DFT results

With r2SCAN, we obtain for Au5Cu3Ni (space group Fmm2) (remark: doubtful: it includes the strain energy of another functional's geometry) a ΔE<sub>mix</sub> vs. I4/mmm Au<sub>5</sub>Cu<sub>4</sub> and I4/mmm Au<sub>5</sub>Ni<sub>4</sub> of -2.450 meV/atom.